Computed values

| Formula | Space group | System | Method | Remark | Result |
|---|---|---|---|---|---|
| WSe2, doped with 10^20.56 cm⁻³ Nb, grown at 800 °C with anion share 0.3 | - | - | HSE06 defect energies with mass action | an upper limit | log10 of the compensating charge density in cm⁻³ 12 |
| tetragonal CsPb$_2$AlTe$_4$ (cesium lead aluminum telluride) | No. 121 | - | r2SCAN+rVV10 | - | enthalpy of formation -0.6 eV/atom |
| orthorhombic As1 Dy1 S2 Th1 | No. 62 | no spin | r²SCAN | - | enthalpy of formation -2.0 eV/atom |
| cubic Y$_3$PbB (yttrium lead boride) | No. 221 | - | r²SCAN | - | net spin moment 0.0 Bohr magnetons per atom |